Simulation summary

We ran GGA-PBEsol on ScAlN2 (P4/mmm, no. 123) and found that its CBM effective mass is 0.21 m_e.
We ran GGA-PBE on BiGaO3 (I4/mcm, no. 140) (on the lattice of LuGaO3) and found that its CBM effective mass is 0.25 m_e.
When ZrWO5 (Pm) (+2% biaxial strain in the (001) plane, other dimensions held) is calculated with rev-vdW-DF2, the CBM effective mass is 0.70 m_e.
We ran PBE+D3 on Zn2GeSiN4 (Pc, no. 7) (+2.25% biaxial strain in the (001) plane) and found that its CBM effective mass is 0.25 m_e.
We ran mBJ on CdSiAs2 (I-42d) (on the lattice of ZnSiAs2) (remark: doubtful) and found that its CBM effective mass is 0.34 m_e.
We ran SCAN on YTaO4 (yttrium tantalate) (Cmmm, no. 65) (remark: doubtful) and found that its CBM effective mass is 0.88 m_e.
When AgAlSeS (I212121, no. 24) is calculated with GGA-PBEsol, the CBM effective mass is 0.17 m_e.
When In3AlN4 (C2/m) is calculated with GLLB-SC, the CBM effective mass is 0.14 m_e.
We ran PBEsol+D3(BJ) on InGaAl2O6 (Cm) and found that its CBM effective mass is 0.30 m_e.
When GaFe3O6 (R3) is calculated with PBE+U (remark: doubtful), the CBM effective mass is 3.48 m_e.
We ran GGA-PBEsol on BaSr2Zr3O9 (P-3m1, no. 164) and found that its CBM effective mass is 0.50 m_e.
We ran GFN1-xTB (tight binding) on Ge5Si3 (R3m, no. 160) (+1.5% uniaxial strain along [0001]) (remark: doubtful: the gap is so narrow that the bands may be inverted) and found that its CBM effective mass is 0.27 m_e.
We ran SCAN on Al3AsSb2 (Cc, no. 9) (remark: doubtful) and found that its CBM effective mass is 0.34 m_e.
When VHf2NbO8 (I-4, no. 82) is calculated with r²SCAN (remark: doubtful), the CBM effective mass is 1.59 m_e.
When gamma-TaNO (+0.8% uniaxial strain along [100]) is calculated with GGA-PBEsol (remark: doubtful), the CBM effective mass is 0.82 m_e.
When SrSnTi2O6 (P4/mmm, no. 123) (at 8 GPa) is calculated with GGA-PBEsol (remark: doubtful), the CBM effective mass is 0.58 m_e.
When Pb2ZrTiO6 (P4/mmm) is calculated with PBE+U (remark: doubtful), the CBM effective mass is 0.88 m_e.
When LiZnSb (lithium zinc antimonide) (P63mc, no. 186) (-1.2% uniaxial strain along [010]) is calculated with LDA, the CBM effective mass is 0.33 m_e.
Experiment gives unstrained ZnSe (F-43m) an electron mass of 0.134 m_e. We ran r²SCAN on 6H-zinc selenide (+3% uniaxial strain along [1-100]) and found that its CBM effective mass is 0.13 m_e.
When La2YAl3O9 (Cmmm, no. 65) (+0.8% biaxial strain in the (001) plane) is calculated with GGA-PBEsol, the CBM effective mass is 0.50 m_e.
When Li2GaAlO4 (C2/m, no. 12) is calculated with GGA-PBE, the CBM effective mass is 0.47 m_e.
When MgCdZn4O6 (P2/m) (+1.6% biaxial strain in the (001) plane) is calculated with mBJ, the CBM effective mass is 0.30 m_e.
When Ge2SnZrO6 (Fm-3m, no. 225) is calculated with GGA-PBEsol, the CBM effective mass is 0.30 m_e.
We ran PBE+D3 on LiAgF4 (P21/c, no. 14) (remark: doubtful) and found that its CBM effective mass is 3.25 m_e.